DFT results

crystal, symmetry, system, method, volume per atom [A^3/atom]
TiZr2HfS8, "C222, #21", -, WC, 21.9
Ga2Al2N3As, Cm, -, DFT (PBEsol), 13.5
MgPb4SSe4, I4/m, at 3 GPa, PET-MAD-S 1.6 (machine-learned potential), 25.9
Cr5ErSi3, "Cmcm, #63", -, DFT (PBE), 14.3
InTlB2O6, "R-3, #148", -, PET-OMAD-S (machine-learned potential), 11.0
HgCs, "P-1, #2", -, DFT (PBEsol), 45.8
LuY3Ca2O8, "Cm, #8", -, DFT (PBEsol), 13.7
Rb3SbF6, R3, -2% biaxial strain in the (0001) plane, HSE06 hybrid DFT, 21.1
Au2NaAs, "Cmcm, #63", -, PET-MAD-S 1.6+D3(BJ) (machine-learned potential), 21.7
PtAu2AgIn2, R3m, at 6 GPa, HSE06 hybrid DFT, 20.2
Zn6Mg2SeSTe6, "Cm, #8", -, HSE06 hybrid DFT, 27.9
KSbI4, C2/m, +0.75% biaxial strain in the (100) plane, rev-vdW-DF2, 42.9
TaNi2Pd, Pmmn, -, DFT (PBEsol), 13.0
In4PAsSb2, "Amm2, #38", under an applied pressure of 1 GPa, TPSS, 31.0
Al2ZnCu3, "Imma, #74", (001)-plane biaxial strain: -2.4%, MACE-MPA-0 (machine-learned potential), 12.7
LiAu3La4, "Pmm2, #25", -, HSE06 hybrid DFT, 28.3